DFT results

MgO(100) slab, bare before O was replaced by 2 F at 11.4 per nm², recoil ejection of MgF from the surface, outward normal recoil on the MgF moiety as a whole, bridging ligands shared with neighbours included, surface coordination 4 Mg-F/1 F-Mg, Mg 0.45 Å down from the highest atom, 1.41 nm² surface cell, 0 K by r²SCAN => mean Mg–F anchoring bond length, pre-kick 1.96 angstrom, initial length of the F–Mg bond to the surface 1.87 angstrom, Mg-F bond length within the group before the kick 1.86 angstrom, summed Bader atomic charges of the moiety before the momentum kick 0.86 e, Bader charge on the kicked Mg atom before the kick 1.71 e, mean partial charge from Bader analysis on the fluorine attached to it before momentum transfer -0.87 e